{"compound": "ZrMoSe2Te2", "space_group": "P2/m, no. 10", "method": "rVV10", "bulk modulus K [GPa]": 36}
{"compound": "ordered Ga0.4Al0.6As", "space_group": "Imm2, no. 44", "method": "HSE06", "theoretical direct band gap [eV]": 2.152}
{"compound": "γ′-tetranickel nitride", "system": "-2.4% biaxial strain parallel to (001), zero out-of-plane strain", "method": "HSE06", "remark": "doubtful: the cells may be in different spin or electronic states, so their differences needn't come from the stated change", "magnetization M [μ_B/atom]": 0.46}
{"compound": "MoPd2Ir", "space_group": "Cmcm, no. 63", "method": "PET-OMAD-S (machine-learned potential)", "bulk modulus K [GPa]": 261}
{"compound": "LaCoH6", "space_group": "R-3m, no. 166", "system": "biaxially strained by -1% in the (0001) plane", "method": "PBEsol", "low-frequency dielectric constant": 27.2}
{"compound": "ordered W1.5Mo0.5Ru", "space_group": "Cmmm, no. 65", "method": "r2SCAN", "D(E) averaged from about 0.2 eV below to about 0.2 eV above E_F [states/eV per atom]": 0.764}
{"compound": "Nb2MoIr", "space_group": "Fm-3m, no. 225", "method": "PBEsol", "remark": "without LO-TO splitting", "top zone-centre optical mode [cm⁻¹]": 215}
{"compound": "La6N4SO", "space_group": "C2/m, no. 12", "method": "HSE06", "D(E) averaged from about 0.4 eV below to about 0.4 eV above E_F [states/eV per atom]": 0.198}
{"compound": "Ba2PdCuAl6", "space_group": "R-3m, no. 166", "method": "HISS", "mean atomic volume [Å^3/atom]": 22.7}
{"compound": "zinc-blende magnesium selenide", "system": "biaxially strained by +2.4% in the (001) plane", "method": "r2SCAN", "ρ [g cm⁻³]": 3.235, "mean nearest-neighbour distance [angstrom]": 2.584, "smallest first-neighbour distance of selenium [angstrom]": 2.584, "longest center-to-vertex distance in the Se coordination polyhedron [angstrom]": 2.584, "out-of-plane strain ε_⊥ for the (001) orientation [%]": -3.452, "lab value": "unstrained MgSe (phase not stated): density 4.268 g/cm³"}
{"compound": "Zr4HfRu", "space_group": "P4/mmm, no. 123", "method": "PBEsol", "resistivity–mean free path product in the basal plane [10⁻¹⁶ Ω m²]": 7.678, "ρ × λ parallel to the c axis [10⁻¹⁶ Ω m²]": 31.81, "Poisson's ratio from the Hill-averaged bulk and shear moduli": 0.307, "polycrystalline longitudinal sound velocity [km/s]": 4.648, "polycrystalline transverse sound velocity [km/s]": 2.453, "elastic-constant Debye temperature T_D [K]": 299.5}
{"compound": "Ti2SiAsTe2", "space_group": "P-4m2, no. 115", "method": "LDA", "formation energy per atom [eV atom⁻¹]": -0.70}